NaLiMnO$_{3}$ (space group C2/m, monoclinic) | DFT-HSE06 | computed bandgap 3.70 eV
Rb$_{2}$CaCdP$_{2}$ (space group Ibam, orthorhombic) | DFT-HSE06 | computed bandgap 1.76 eV
C$_{13}$H$_{10}$Cl$_{2}$N$_{2}$PdS (space group P$\bar{1}$, triclinic) | r2SCAN+rVV10 | computed bandgap 1.62 eV
Y$_{2}$TiFeSi$_{2}$ (space group P$\bar{4}$m2, tetragonal) | DFT-HSE06 | computed bandgap 0.00 eV
Rh$_{2}$AuAl$_{3}$ (space group P4/mmm, tetragonal) | DFT-r2SCAN | computed bandgap 0.00 eV
CsDy(C$_{2}$O$_{4}$)(SO$_{4}$)·H$_{2}$O (space group P2$_{1}$/c, monoclinic) | DFT-HSE06 (remark: 4f levels left out) | computed bandgap 5.26 eV
C$_{15}$H$_{13}$ClN$_{4}$O (space group P$\bar{1}$, triclinic) | DFT-HSE06 | computed bandgap 4.24 eV
Mn2InPaO6 (space group R3) | DFT-HSE06 | computed bandgap 3.69 eV
TlGa$_{2}$Cl$_{8}$ (space group C2/m, monoclinic) | DFT-HSE06 | computed bandgap 0.91 eV
ordered W$_{0.5}$Mo$_{0.5}$Ru$_{3}$ (space group P$\bar{6}$m2, hexagonal) | DFT-HSE06 | computed bandgap 0.00 eV
Rh3SnBi2 (space group Cmcm) | DFT-r2SCAN | computed bandgap 0.00 eV
CaNi4P2 (space group P42/mnm) | DFT-r2SCAN | computed bandgap 0.00 eV
C$_{18}$H$_{15}$FN$_{2}$O$_{2}$ (space group P$\bar{1}$, triclinic) | DFT-HSE06 | computed bandgap 3.84 eV
Li$_{3}$Y$_{3}$ZrSe$_{8}$ (space group R$\bar{3}$m, rhombohedral) | DFT-HSE06 | computed bandgap 1.98 eV
Ce$_{2}$SiBr$_{2}$ (space group R$\bar{3}$m, rhombohedral) | DFT-HSE06 | computed bandgap 0.68 eV
La$_{2}$Co$_{2}$Ni (space group C2/m, monoclinic) | DFT-r2SCAN | computed bandgap 0.00 eV
ordered K$_{0.5}$Li$_{0.5}$HgCl$_{3}$ (space group R$\bar{3}$, rhombohedral) | DFT-HSE06 | computed bandgap 3.88 eV
Rh4Al21 (space group Cmce) | DFT-r2SCAN | computed bandgap 0.00 eV
LaZn$_{3}$ (space group R$\bar{3}$m, rhombohedral) | DFT-r2SCAN | computed bandgap 0.00 eV
1T-CrTe$_{2}$ | DFT-HSE06 | computed bandgap 0.00 eV
FePd5Au4 (space group P4/mmm) | DFT-r2SCAN | computed bandgap 0.00 eV
ScNi$_{5}$Sb (space group P4/mmm, tetragonal) | DFT-HSE06 | computed bandgap 0.00 eV
Bi$_{7}$Nb$_{3}$O$_{18}$ (space group P1, triclinic) | DFT-HSE06 | computed bandgap 3.26 eV
K$_{3}$NpO$_{4}$(O$_{2}$) (space group P2$_{1}$/c, monoclinic) | DFT-HSE06 | computed bandgap 2.46 eV
Ca2IrPdN (space group P4/mmm) | DFT-HSE06 | computed bandgap 0.00 eV
La2Pt4GaAl (space group P-3m1) | DFT-r2SCAN | computed bandgap 0.00 eV
TlCdIBr2 (space group P21/m) | DFT-HSE06 | computed bandgap 3.45 eV
Hg$_{5}$Re$_{2}$O$_{10}$ (space group P2$_{1}$/c, monoclinic) | DFT-HSE06 | computed bandgap 2.52 eV
BaZrV$_{2}$O$_{8}$ (space group P$\bar{3}$m1, trigonal) | DFT-HSE06 | computed bandgap 4.55 eV
NaCr(SeO4)2 (space group C2/m) | DFT-HSE06 | computed bandgap 4.59 eV
NiCr$_{5}$S$_{8}$ (space group P$\bar{1}$, triclinic) | DFT-r2SCAN | computed bandgap 0.00 eV
Ag$_{2}$CuPuCl$_{8}$ (space group P$\bar{1}$, triclinic) | DFT-HSE06 | computed bandgap 1.37 eV